First-principles data

formula	system	theory	remark	Cl–Al bond length [angstrom]	height along the surface normal, measured from the adsorbate-free slab's topmost heavy atom [angstrom]
clean m-HfO$_2$(001)	Cl atom (in AlCl2; bonded to Al) of reacted AlCl3 (split into AlCl2 (on Hf and O) and Cl (on Hf)), 0.95 nm⁻² coverage	r²SCAN+rVV10	the surface is metastable, as it has a lower form; other products may be lower	2.08	3.2